Simulation summary

tetragonal CdGe₂Y₂ (No. 127) by r2SCAN => one-dimensional r.m.s. amplitude of vibration of yttrium atoms at 298 K 0.077 Å, one-dimensional r.m.s. amplitude of vibration of cadmium atoms at 298 K 0.117 Å, one-dimensional r.m.s. amplitude of vibration of germanium atoms at 298 K 0.080 Å
orthorhombic BeSeO₃·H₂O (No. 19) by r2SCAN => one-dimensional r.m.s. amplitude of vibration of beryllium atoms at 298 K 0.100 Å, one-dimensional r.m.s. amplitude of vibration of hydrogen atoms at 298 K 0.160 Å, one-dimensional r.m.s. amplitude of vibration of selenium atoms at 298 K 0.091 Å, one-dimensional r.m.s. amplitude of vibration of oxygen atoms at 298 K 0.117 Å